Calculated properties

* Cl₆Rb₂W (space group Fm3̄m): PBE bulk modulus B 11 GPa